DFT results

Pd₅Ag₄ (1 0 0) surface [I4/mmm, tetragonal], 12.6 Å film
functional: PBEsol
WF: 4.69 eV

Ti₄CuAl₃ (112̄0) surface [R3m, rhombohedral], 4.3 Å film
functional: HSE06
WF: 3.74 eV

Y4SeS2 [R-3m], (11-20) surface, 5.8 Å film
functional: PBEsol
WF: 2.86 eV

BaIr₂As₂ (1 0 0) surface [I4/mmm, tetragonal], 8.1 Å film
functional: MS-PBEl
WF: 3.44 eV

V₂S [P4/nmm, tetragonal], free-standing 2D crystal, 1 layer
functional: vdW-DF2
WF: 4.61 eV

TaNbIn (1 0 0) surface [I4mm, tetragonal], 6.9 Å film
functional: r²SCAN+rVV10+SOC
WF: 3.64 eV

MgCo₃Al₂, (110) surface slab, about 8 Å thick, with Ga for the outermost Al
functional: r2SCAN
remark: doubtful
WF: 3.99 eV

Pt₂Cu (0001) surface [P6₃/mmc, hexagonal], 19.7 Å film
functional: PBEsol+SOC
WF: 5.78 eV